Calculated properties

With r²SCAN+SOC, we obtain for ZrMoIr6 [P4/mmm] a density of states N(E) averaged over approximately E_F ± 0.2 eV of 0.393 states/eV per atom.
Calculations on La4PAsSb2 [P2/m] (-1% uniaxial strain along [001]) with GGA-PBEsol yield a density of states N(E) averaged over approximately E_F ± 0.2 eV of 0.146 states/eV per atom, a strain energy E_s of 0.670 meV/atom and an applied uniaxial stress (σ > 0 for tension) of -0.732 GPa.
With HSE06+D3(BJ), we obtain for ZrTaS3Te [P3m1] a density of states N(E) averaged over approximately E_F ± 0.2 eV of 0.393 states/eV per atom, a Hill shear modulus of 25.34 GPa, a VRH Young's modulus of 66.17 GPa, a C11 of 159.6 GPa, a C12 of 62.99 GPa and a C13 of 12.94 GPa.
With GGA-PBEsol, we obtain for Rh2Ni2Mg3In [Fmmm] (-3% biaxial strain in the (100) plane) a density of states N(E) averaged over approximately E_F ± 0.2 eV of 0.319 states/eV per atom, a strain energy E_s of 13.87 meV/atom and an average in-plane normal stress (+ tensile, − compressive) of -4.686 GPa.